PBE0 run on Mo4S5Se3 (P3m1), Fe substituting for Mo (site 3 of 4), 25% Fe (remark: doubtful: the moment doesn't fit the electron count, so bands are partly filled on this k-mesh) finished: computed occupied-unoccupied gap = 0.000 eV, total magnetic moment per cell = 1.52 Bohr magnetons, maximum atom-resolved spin moment = 2.155 Bohr magnetons
PBEsol run on orthorhombic titanium orthosilicate (TiSiO₄) (Cmmm, #65), F_O defect (next to 1 Si and 2 Ti), x_F = 6.25% finished: computed occupied-unoccupied gap = 0.075 eV
LDA run on YSc2N3 (Pmmm), O substituting for N (site 2 of 4), 1 in 12 finished: computed occupied-unoccupied gap = 0.000 eV
PBE0@PBE run on rhombohedral GaAlO₃ (R3̄, #148), N_O defect, x_N = 8.33% finished: computed occupied-unoccupied gap = 2.940 eV, total magnetic moment per cell = 1 Bohr magnetons, maximum atom-resolved spin moment = 0.269 Bohr magnetons
LDA run on cubic cadmium oxide (CdO) (Fm3̄m, #225), neutral v_O defect, 32 atoms/cell finished: computed occupied-unoccupied gap = 0.114 eV
PBE run on LuSi2NbO8 (I-4m2), Fe substituting for Si (site 1 of 2), 1 in 6 finished: computed occupied-unoccupied gap = 0.000 eV
HSEsol run on β-MoSi2 (P6222), V substituting for Mo, 16.7% V finished: computed occupied-unoccupied gap = 0.000 eV, maximum atom-resolved spin moment = 0.578 Bohr magnetons
PBE0 run on orthorhombic K₂SbNbO₆ (Amm2, #38), N_O defect (next to 2 Nb), x_N = 8.33% (remark: doubtful: the k-mesh, or the interpolation on it, may be too coarse) finished: computed occupied-unoccupied gap = 0.000 eV